Computed values

We ran DFT (r2SCAN) on Pd$_{5}$Mn$_{2}$Si (Pbam, #55) and found that its minimum palladium–silicon bond distance d$_{min}$ is 2.49 Å and its minimum manganese–palladium bond distance d$_{min}$ is 2.64 Å.
When GaRhNi$_{2}$ (P4/mmm, #123) is calculated with DFT (r2SCAN), the minimum Ni–Ni interatomic distance is 2.52 Å and the minimum rhodium–gallium bond distance d$_{min}$ is 2.52 Å.
We ran DFT (r2SCAN) on KRuO3 (R-3) and found that its minimum ruthenium–oxygen bond distance d$_{min}$ is 1.95 Å and its minimum potassium–oxygen bond distance d$_{min}$ is 2.55 Å.
When SnGeSe$_{2}$ (Pmn2$_{1}$, #31) is calculated with r2SCAN+rVV10, the minimum germanium–selenium bond distance d$_{min}$ is 2.56 Å and the minimum tin–selenium bond distance d$_{min}$ is 2.74 Å.
When Au$_{3}$Cr (I4/mmm, #139) is calculated with DFT (r2SCAN), the minimum chromium–gold bond distance d$_{min}$ is 2.85 Å and the minimum Au–Au interatomic distance is 2.86 Å.
When Cu$_{2}$Sr$_{2}$TeO$_{6}$Br$_{2}$ (P2$_{1}$/c, #14) is calculated with DFT (r2SCAN), the minimum tellurium–oxygen bond distance d$_{min}$ is 1.92 Å, the minimum copper–oxygen bond distance d$_{min}$ is 1.93 Å, the minimum strontium–oxygen bond distance d$_{min}$ is 2.48 Å and the minimum copper–bromine bond distance d$_{min}$ is 3.00 Å.
We ran DFT (r2SCAN) on TaV2Ru (F-43m) and found that its minimum tantalum–ruthenium bond distance d$_{min}$ is 2.66 Å, its minimum tantalum–vanadium bond distance d$_{min}$ is 2.66 Å and its minimum V–V interatomic distance is 2.66 Å.
We ran DFT (r2SCAN) on Pt$_{5}$Rh$_{5}$Ru$_{2}$ (C2/m, #12) and found that its minimum ruthenium–rhodium bond distance d$_{min}$ is 2.67 Å, its minimum rhodium–platinum bond distance d$_{min}$ is 2.68 Å, its minimum Pt–Pt interatomic distance is 2.71 Å and its minimum ruthenium–platinum bond distance d$_{min}$ is 2.72 Å.
We ran r2SCAN+U on Ba2CuIr3O12 (P-1) and found that its minimum iridium–oxygen bond distance d$_{min}$ is 1.78 Å, its minimum copper–oxygen bond distance d$_{min}$ is 1.85 Å and its minimum barium–oxygen bond distance d$_{min}$ is 2.59 Å.
When MoCoNi6 (Amm2) is calculated with DFT (r2SCAN), the minimum cobalt–nickel bond distance d$_{min}$ is 2.46 Å, the minimum Ni–Ni interatomic distance is 2.48 Å and the minimum molybdenum–nickel bond distance d$_{min}$ is 2.49 Å.
When MnPb$_{4}$Sb$_{3}$O$_{13}$ (Cm, #8) is calculated with r2SCAN+U, the minimum antimony–oxygen bond distance d$_{min}$ is 1.92 Å, the minimum manganese–oxygen bond distance d$_{min}$ is 1.97 Å and the minimum lead–oxygen bond distance d$_{min}$ is 2.27 Å.
When ScCaTe$_{2}$ (R-3m, #166) is calculated with r2SCAN+rVV10, the minimum scandium–tellurium bond distance d$_{min}$ is 2.97 Å and the minimum calcium–tellurium bond distance d$_{min}$ is 3.11 Å.
When Co$_{9}$YSi$_{2}$ (I4$_{1}$/amd, #141) is calculated with DFT (r2SCAN), the minimum Co–Co interatomic distance is 2.32 Å, the minimum cobalt–silicon bond distance d$_{min}$ is 2.35 Å and the minimum yttrium–cobalt bond distance d$_{min}$ is 3.04 Å.
When Nb4Fe2C (Fd-3m) is calculated with DFT (r2SCAN), the minimum niobium–carbon bond distance d$_{min}$ is 2.19 Å and the minimum niobium–iron bond distance d$_{min}$ is 2.54 Å.
We ran DFT (r2SCAN) on Cu$_{3}$SiSe$_{4}$ (I-42m, #121) and found that its minimum silicon–selenium bond distance d$_{min}$ is 2.31 Å and its minimum copper–selenium bond distance d$_{min}$ is 2.38 Å.
When Sr2Pd4As3 (I-4m2) is calculated with DFT (r2SCAN), the minimum palladium–arsenic bond distance d$_{min}$ is 2.42 Å and the minimum strontium–arsenic bond distance d$_{min}$ is 3.26 Å.